## BiAgOTe (P4/nmm)
Meep, on r²SCAN+rVV10 with the gap of HSE06 results
efficiency of a flat lens's zone at 633 nm: 11.6 %

## Bi2AgSe3Cl (P21/m)
r²SCAN+rVV10 results
shear modulus: 19 GPa
Young's modulus: 50 GPa

## SnCdNa2S4 (I-4)
phonons at Γ and the response to a field (r²SCAN+rVV10) results
static permittivity, as AMSET was given it: 7.6
polar phonon's effective energy: 32 meV

## TiZr4N5 (R-3m)
r2SCAN results
density: 6.94 g/cm³
energy above competing phases: 43 meV/atom
cohesive energy: 7.05 eV/atom
states at Fermi level: 0.35 per eV per atom

## Cu2Sr4O7 (P21/c)
HSE06 results
formation energy: -1.94 eV per atom

## BiCu3O6 (Cmmm)
r2SCAN results
density: 7.36 g/cm³
energy above competing phases: 95 meV/atom
cohesive energy: 3.82 eV/atom
states at Fermi level: 0.24 per eV per atom

## CdHo4S7 (Cm)
r2SCAN results
remark: 4f levels left out
calculated band gap: 1.50 eV

## HfTi4N4 (I4/m)
r²SCAN, intrinsic part, bands filled at 300 K results
spin Hall conductivity in r2SCAN with the spin along its own flow: 71 ħ/e S/cm
spin Hall conductivity in r2SCAN: -491 ħ/e S/cm

## Nd2SiP (Cmcm)
r²SCAN+rVV10 results
formation energy: -1.32 eV per atom

## β-FeBiO3
r²SCAN with the gap of HSE06, with independent particles results
film's extinction coefficient k at 365 nm: 0.60
film's refractive index n at 365 nm: 3.38

## In2IrRh (Fm-3m), (111) facet
r2SCAN results
surface energy: 1.40 J/m²

## IrCaSi3 (I4mm)
r2SCAN results
density: 6.08 g/cm³
energy above competing phases: -5 meV/atom
cohesive energy: 5.31 eV/atom
states at Fermi level: 0.37 per eV per atom